DFT results

[r²SCAN+rVV10] AsBe4KSe3 (Amm2): magnetic moment = 0.0 μB/atom
[r²SCAN] Cu4NaTe3 (R3m): mean atomic volume = 22 A^3/atom
[r²SCAN] cubic Cl6K2Re: volumetric mass density = 3.30 g/cc, signed distance to the hull of all other phases (positive above) = -120 meV per atom, cohesion energy = 3.47 eV/atom; vs experiment: density = 3.34 g/cm³ (298 K)
[r²SCAN+U] LiNiO2 (P-1): max. atomic moment = 1.17 μ_B
[r²SCAN] F6MnPb2 (C2/m): mean atomic volume = 15 A^3/atom
[HSE06] Au2HgS2 (C2/m): theoretical lowest direct bandgap = 2.41 eV
[HSEsol] Ag2TeSe2S (Cc): theoretical lowest direct bandgap = 1.96 eV, theoretical Eg (with SOC) = 1.72 eV, volumetric mass density = 5.97 g/cc, signed distance to the hull of all other phases (positive above) = 9 meV per atom
[HSE06] Na2Pd3Se4 (Fmmm): theoretical lowest direct bandgap = 1.21 eV
[r²SCAN] elpasolite Cs2F6NaSc (Fm-3m): αV KT (r2SCAN, 300 K) = 3.51 MPa/K
[r²SCAN] TaON (C2/m): magnetic moment = 0.0 μB/atom
[HSE06] AgAuSnTe3 (Cc): mean atomic volume = 33 A^3/atom
[r²SCAN+rVV10] SeTe2 (P1): magnetic moment = 0.0 μB/atom
[DD-r²SCANH] MgO7S2 (P-1): offset of the lowest direct gap above the band gap computed with DD-r²SCANH = 0.00 eV
[r²SCAN] Gd6MnBi2 (P-62m): bulk elastic modulus = 53 GPa
[HSE06] BCu2Li10N5 (R-3m): mean atomic volume = 10 A^3/atom
[r²SCAN+U] Ni5O12Te2 (R-3): max. atomic moment = 1.70 μ_B, magnetization = 0.00 T, energy gain of the FM state over the most stable alternative spin configuration = -8 meV per magnetic atom